DFT results

Crystal; System; Method; Remark; net GPC (Mo, 200 °C) [atoms/nm²]; net GPC (Mo, 300 °C) [atoms/nm²]
thermal atomic layer deposition of molybdenum on Mo(110) with molybdenum acetylacetonate (Mo(acac)3) followed by CH₃CH₂I and then H₂; doses: 10 Pa for 2 s then 100 Pa for 10 s then 100 Pa for 10 s, with 5 s purges, acac: acetylacetonate; a mean-field microkinetic model on RPBE//rev-vdW-DF2 (worse than guessing on published processes); "this model missed its lab check; the precursor already loosens a ligand as it lands; the model has no sink for the precursor's carbon, so any that stays limits growth; no growth of Mo, with solid C favoured; that may be false, as this functional puts deposition too far uphill"; 0.00; 0.00